Computed values

compound & symmetry & system & method & remark & result \\
\hline
short-circuited Mo(110)/Hf$_{0.5}$Zr$_{0.5}$O$_2$(001)/Mo(110) capacitor with a polar Pca2_1 film & - & 8 cation planes thick, ordered alloy, bcc Mo strained to fit the film, abrupt single-domain model, polarization counted from cubic fluorite, with Sc in place of all the outermost cations and 1/2 O removed for each outermost cation at its top interface, polarized away from the top interface & RPBE on r2SCAN+rVV10 geometries & not checked against measurements & out-of-plane electric field in the film (negative when opposite to the polarization) -5.7 MV/cm \\
(101) surface of α-cristobalite SiO$_2$ with 4.9 Q³ silanols per nm² & - & reaction La-O-H* + SiH3(NiPr2) → La-O-SiH3* + HNiPr2 (next cycle's ligand exchange; following O-H* + LaCp3 → O-La(C5H5)2* + CpH and then O-La(C5H5)2* + H2O → O-La(C5H5)(OH)* + CpH and then O-La(C5H5)(OH)* + H2O → O-La(OH)2* + CpH; the grafted La is bonded to two O and two OH of the surface), 1.63 nm² cell & r2SCAN+rVV10 & the reference surface relaxed to a lower form; the saddle may be that of another motion; the starting fragment isn't quite the equation's & zero-point correction to the activation barrier (from an intermediate) 0.03 eV; ZPE(TS) − ZPE(separated reactants) 0.02 eV \\
amorphous InGaZnO4 of low density (5.53 g/cm³) & - & metal atom (of those within 4 Å) whose 1s level changes most at interstitial H (charge +1) & r²SCAN & such values missed their lab check; a learned potential made the glass; some sites aren't minima in HSE06; some sites include a lasting rearrangement of the glass & arithmetic mean of the unsigned ⁶⁷Zn quadrupole couplings C_Q (eQV_zz/h) at 13 such zinc sites 27.3 MHz; min abs(C_Q) of ⁶⁷Zn over 13 sites where the atom is Zn 10.7 MHz; upper end of the range of ⁶⁷Zn C_Q magnitudes across 13 sites occupied by zinc 55.6 MHz; variability (1 SD) in the magnitude of the ⁶⁷Zn QCC (C_Q) across 13 Zn-occupied sites 11.5 MHz \\
NbAs & I41md & free-standing 1.13 nm thick (112) film, 10 atomic layers, unlike faces with the top one Nb-terminated, with 3.2 O atoms/nm² adsorbed in an ordered layer on the top face & r²SCAN & magnetic here, unlike the bulk, perhaps spuriously & vertical distance of oxygen above the slab's uppermost atom 1.22 angstrom; shortest O(ads)–Nb interatomic distance 1.93 angstrom \\
tantalum metal & Im-3m, no. 229 & freestanding 2.04-nm-diameter nanowire oriented along the [100] direction, 60 atoms per repeat, 300 K, current along the wire, by projection on atomic spheres & r²SCAN & - & ballistic conductance fraction at undercoordinated sites 46.0 % \\
reaction of Si(OH)$_2$F-OH with OH⁻ in water that cleaves its Si-O bond & - & 3 further explicit waters, etchant at 1 mol/L, associative path & LC-ωPBE-D3(BJ)/SMD//B3LYP-D4 & this method missed its lab check; the change with temperature is unreliable & log10 of the reaction rate per bond in 1/s from the Eyring equation at 80 °C with 1 M etchant 5.1 \\
hydroxylated α-Al$_2$O$_3$(0001) (15.3 bridging OH/nm²) & - & band of the bend of OH bonded to two Al (mixed with the bend of CH bonded to two C; the 4th highest in wavenumber of 4 such; one mode per cell) at the reacting site after the step O-H* + Hf(MeCp)2Me(OMe) → O-Hf(MeCp)2(OMe)* + CH4, 1.4 nm² cell & rev-vdW-DF2 & such values missed their lab check in r2SCAN+rVV10; the product may have lower forms; less sure, as it couples to atoms that were held & harmonic vibrational frequency 605 1/cm \\
reaction RuH$_2$(PF$_3$)$_4$* → RuH$_2$(PF$_3$)$_3$* + PF$_3$* on Al-terminated RuAl(100) whose surface already holds 4.3 C$_2$H$_5$ per nm² & - & 1.61 nm² cell & optB88-vdW//rev-vdW-DF2 & the same calculation in rev-vdW-DF2 missed its lab check on clean surfaces' barriers; the barrier may be too high, as the path starts above the reactants' lowest state & apparent activation energy relative to the gas-phase reactant 0.60 eV \\
HfO2 & Pca21 & Sc on Hf's site next to Si on Hf's site, charge -2, spin 1/2, about C1 symmetry, nucleus: Hf with 7 O at 2.09 to 2.23 Å, 3.32 Å from the atom with the most spin & r2SCAN on HSE06 geometries & the electron may be partly the host's own; the isotropic part lacks core polarization & Hf-177 isotropic HFCC 7.76 MHz; dipolar ¹⁷⁷Hf hyperfine coupling constant T (A∥ = a$_{iso}$ + 2T) 0.59 MHz \\
zinc-blende GaP & F-43m & vacancy of Ga next to a vacancy of P, charge -2, atom: Ga with 3 P at 2.41 to 2.49 Å and 1 Ga at 2.96 Å, 2.0 Å from the defect & r²SCAN & - & QTAIM atomic charge of Ga in the ground state 0.55 e; Ga Bader charge variation ΔQ with respect to the perfect lattice -0.25 e \\
1T-hafnium disulphide & P-3m1, no. 164 & point defect $\mathrm{K_{i}}$, with the pure elements as reservoirs & HSE & a lower state may be missing; not checked against measurements & E$_{form}$ (E$_F$ at midgap) -0.76 eV; thermodynamically stable charge state at E$_F$ = E$_{VBM}$ + E$_g$/2 1 e; defect formation energy of the +1 charge state for E$_F$ at the valence band edge -1.70 eV \\
Sc(Me-amd)3 adsorbed on Al/Sc-terminated Al3Sc(111) precovered with 2.0 Me-amd per nm² & - & 2.03 nm² cell, Me-amd: N,N'-dimethylacetamidinate & rev-vdW-DF2 & this method missed its lab check on clean surfaces; it binds differently on the clean surface & change in adsorbate binding energy from the clean surface (positive = weakened, negative = strengthened) 1.83 eV \\